Calculated properties

1. Mg-alloyed rock-salt SrO containing 4 Mg in place of Sr per 16 formula units, stress-free P1 structure, one SQS configuration, axes of the pseudocubic cell with a ≤ b ≤ c: DFT-PBEsol (remark: not checked against measurements; includes local shifts around the defects) mean polar displacement of Sr along a 0.031 Å, mean polar displacement of Sr along b 0.067 Å, mean polar displacement of Sr along c 0.032 Å, ionic polarization from formal charges 13.8 μC/cm²
2. second reaction intermediate of aqueous-phase cleavage of SiF₃-NHBH₂, a SiBN cluster model, at the Si-N bond by the F⁻ anion, 3 further explicit waters, etchant at 1 mol/L, associative path; at this point: adduct: B3LYP-D4/C-PCM Si-N distance (bond to the leaving group) 1.803 Å, Si-O distance (new bond) 1.976 Å, angle between the new bond and the bond to the leaving group 179 degrees
3. SiI₂CH₃* dissociation into SiICH₃* and I* on the Si-terminated C49-TiSi₂(021) surface (a < c < b): RPBE//rev-vdW-DF2 (remark: not checked against measurements) reaction energy (each species adsorbed separately) -0.63 eV
4. hydroxylated α-quartz SiO₂(10-10) with 7.6 vicinal silanols nm⁻², etch step (*O)3Si(OH) + HF(g) + HF(g) → (*O)2SiF(OH) + *OH + HF(g) (HF breaking the Si-O back bond, with a second HF as the proton's relay), computational cell spanning 1.31 nm² in the surface plane: rev-vdW-DF2//r2SCAN+rVV10 (remark: r2SCAN+rVV10 missed its lab check on barriers; a better way to the gas may need less) overall barrier (largest rise from any state to a later one, desorption included) 2.56 eV
5. Co at the Σ7 (321)[-111] symmetric tilt grain boundary in fcc Ir, substituting for Ir, 1.21 solute atoms per nm²: PBEsol + Landauer transport (remark: the same calculation in r2SCAN missed its lab check on pure metals' clean boundaries; what a magnetic solute adds depends strongly on the functional; may not be converged) specific resistance added to the clean boundary's 0.027 fΩ m², specific resistance 0.751 fΩ m², mean electron reflection probability 60.3 %, Landauer conductance per area 0.8023 ×10¹⁵ S/m²
6. cluster of 5 Pt atoms on the bare NiAl(110) surface, most stable configuration found, no reaction with the surface: RPBE (remark: the same calculation in r2SCAN+rVV10 missed its lab check; a larger cell may hold a lower, longer shape; rests on an intact structure that is metastable against reacting with the surface) binding energy per atom against isolated adatoms (positive if bound) 0.14 eV, energy to detach one atom as an isolated adatom 0.16 eV, energy per atom relative to the bulk metal -0.03 eV, binding energy per atom against free atoms (positive if bound) 4.86 eV, energy to split into adsorbed clusters of 3 and 2 atoms 0.22 eV
7. low-density amorphous InGaZnO₄ (5.24 g/cm³), In atom (neighbours O at 2.06, 2.15 and 2.21 Å; nearest metal In at 3.29 Å; 2.86 Å from the defect) with the most spin in its sphere at an O vacancy holding one H (charge 0; as H on metal; the missing O was bonded to 2 In and 1 Ga; nearest metals Ga at 1.9 Å, In at 2.3 Å, In at 2.4 Å, In at 2.9 Å and Ga at 3.2 Å): DFT (r2SCAN) (remark: a learned potential made the glass; this form is never the stable one in HSE06) net s spin on the atom (in its PAW sphere) 0.201 electrons, net p spin on the atom (in its PAW sphere) 0.049 electrons, net d spin on the atom (in its PAW sphere) 0.005 electrons
8. zinc-blende ZnS(110), with one H2S for each top Zn, a third of them split into SH and H, band of the free S-H stretch of hydrogen-bonded SH2 bonded to Zn (mixed with the S-H stretch of SH bonded to Zn; one mode per cell), 1.2 nm² cell: DFT-PBEsol harmonic wavenumber 2574 cm-1
9. diamond(111) with every top-layer C capped by a single H, etch step (*C)2CH2 + H(g) → (*C)CH3 + *C• (H• breaking the C-C back bond; once the site has reacted with 1 H2), simulation cell with a 0.88 nm² cross-section parallel to the surface: r2SCAN+rVV10 (remark: not checked against measurements) adsorption energy before reaction (negative if bound) -0.15 eV
10. cubic gallium arsenide, substitutional carbon impurity at the arsenic site complexed with a gallium antisite on the arsenic site, charge 0, spin 1/2, about Cs symmetry, nucleus: C with 4 Ga at 1.98 to 2.07 Å, part of the defect, 4.34 Å from the atom with the most spin: hybrid DFT (HSE06) (remark: probably depends on the cell's size) isotropic ¹³C hyperfine coupling a -0.98 MHz, axial ¹³C hyperfine coupling b (A∥ = a + 2b) 0.17 MHz, net spin on the atom (in its Voronoi cell) -0.002 electrons, net p spin on the atom (in its PAW sphere) -0.001 electrons
11. wurtzite aluminum nitride (space group P6₃mc), substitutional boron impurity at the aluminum site complexed with a substitutional zirconium impurity at the aluminum site, charge 0, spin 1/2, about C1 symmetry, nucleus: B with 4 N at 1.59 to 1.72 Å, part of the defect, 3.15 Å from the atom with the most spin: hybrid DFT (HSE06) quadrupole coupling eQVzz/h of ¹¹B 0.55 MHz, field-gradient asymmetry η 0.76, net spin on the atom (in its Voronoi cell) 0.019 electrons, net s spin on the atom (in its PAW sphere) 0.006 electrons, net p spin on the atom (in its PAW sphere) 0.012 electrons
12. HfC (hafnium carbide) (space group Fm-3m), substitutional scandium impurity at the hafnium site: DFT (r2SCAN) (remark: not checked against measurements) solution energy (against bulk Sc and bulk Hf) 1.04 eV
13. fluorinated wurtzite ZnO(10-10), with 11.9 F per nm², ligand transfer F* + SiHCl3 → Cl* + SiHFCl2, which hands Cl to a top Zn atom (originally bonded to 4 F and 1 O), 1.34 nm² cell: HSE06-D3(BJ)//r2SCAN+rVV10 (remark: not checked against measurements; the ligand ends on another atom; the surface is metastable, as it has a lower form) reaction energy (from the separated reactants to the separated products) -1.11 eV
14. aqueous cleavage of the Si-Sb bond of SiH2(OH)-SbH2 (a cluster model of antimony-doped silicon) by HF with H3O⁺, 3 additional explicit water molecules, 1 M preassociated etchant, associative pathway: ωB97M-V/C-PCM//B3LYP-D4 (remark: this method missed its lab check) Gibbs energy of the reactant complex relative to the separated reactants (25 °C) 24.6 kJ/mol, Gibbs energy of the first transition state relative to the separated reactants (Si-F forms and H transfer, 25 °C) 81.8 kJ/mol, Gibbs energy of the intermediate relative to the separated reactants (adduct, 25 °C) 79.8 kJ/mol, Gibbs energy of the second transition state relative to the separated reactants (Si-Sb breaks and H transfer, 25 °C) 86.6 kJ/mol, Gibbs energy of the product complex relative to the separated reactants (25 °C) -71.4 kJ/mol
15. Ru(Me-amd)2(CO)2 adsorbed on Al-terminated RuAl(100) precovered with 1.9 Me-amd per nm², 1.61 nm² cell, Me-amd: N,N'-dimethylacetamidinate: optB88-vdW//rev-vdW-DF2 (remark: the same calculation in rev-vdW-DF2 missed its lab check on clean surfaces) adsorption energy (negative if bound) -2.37 eV, change in adsorption energy from the clean surface (positive if weaker) 0.06 eV
16. ZrSiO4 (space group I41/amd), vacancy of Si, net spin 0 μB at charge -2 and 1 μB at charge -3, in a metastable form at charge -3: DD-r2SCAN (remark: one charge is never the lowest (negative U); such barriers missed their lab check, and real ones can be far lower) classical capture barrier from the configuration-coordinate curves (electron capture at charge -2) 0.03 eV, Marcus capture barrier (electron capture at charge -2) 0.02 eV